First-principles data

Compound & System & Method & Remark & Result \\
\hline
electron-induced cleavage of a free RhH(PF₃)₄ molecule into neutral RhH(PF₃)₃, the PF₃⁺ fragment ion and 2 outgoing electrons & - & PBE0-D3(BJ)//ωB97X-D3(BJ) & not checked against measurements & 0 K thermochemical threshold energy 12.59 eV \\
Re at the Σ11 (332)[1-10] symmetric tilt grain boundary in bcc Mo & substituting on the most compressed Mo site, one solute atom per 0.93 nm² & r2SCAN & this method missed its lab check & solute segregation energy, referenced to a substitutional site in bulk Mo (negative values favour segregation) -0.04 eV \\
lanthanum and tantalum co-doped o-HfO₂ (Pbcn), dopant contents 3.12% La and 3.12% Ta of cation sites & relaxed lattice parameters and positions (zero stress), one Hf₃₀LaTaO₆₄ SQS, no configurational averaging & HSE06 on r2SCAN+rVV10 geometries & not checked against measurements & relative energy with respect to the ferroelectric Pca2_1 phase -12.9 meV per formula unit \\
removal of one chlorine atom from an isolated WCl₅ molecule to leave WCl₄ & - & CCSD(T)//ωB97X-D3(BJ) & not checked against measurements & BDE at 0 K 2.73 eV \\
a-In–Ga–Zn–O with cation ratio In:Ga:Zn = 3:1:2 & In atom (bonded to 5 O at 2.07 to 2.54 Å), quenched sample no. 2, free of defects & r2SCAN & such values missed their lab check, which had only other elements; a learned potential made the glass & ¹¹⁵In quadrupolar coupling constant C_Q 199 MHz; EFG tensor asymmetry 0.80 \\
B–Os pair (neutral atoms, isolated) & lowest state identified, spin-unrestricted SCF & scalar-relativistic r2SCAN & spin-contaminated, so the true ground state's may differ & net unpaired electron count at an internuclear distance of 1.4 Å 1 \\
As-doped 2H-MoTe₂ (P63/mmc) with 2.08% of Te sites substituted (5.4×10²⁰ cm⁻³) & bulk layered compound, periodic impurities in the neutral charge state, lattice vectors from r2SCAN+rVV10 before doping, SOC off & TASK on r2SCAN+rVV10 geometries & the same calculation in HSE06 missed its lab check & computed bandgap shift of the undoped host with the same number of holes and a uniform compensating background 0.003 eV \\
amorphous In-Ga-Zn oxide (In:Ga:Zn = 5:1:6) & O atom (neighbours In at 2.05 Å (which has 5 O), In at 2.15 Å (5 O), In at 2.31 Å (6 O), In at 2.54 Å (6 O); 2.59 Å from the defect) at an O vacancy (charge +2; the missing O was bonded to 3 In and 1 Zn; nearest metals In at 2.4 Å, In at 2.5 Å, Zn at 2.7 Å, In at 2.9 Å and Zn at 3.1 Å) & HSE06 on r2SCAN geometries & such values missed their lab check; a learned potential made the glass; the sign means little, as η is near 1 & ¹⁷O quadrupole coupling constant (C_Q) 3.95 MHz; EFG tensor asymmetry 0.91 \\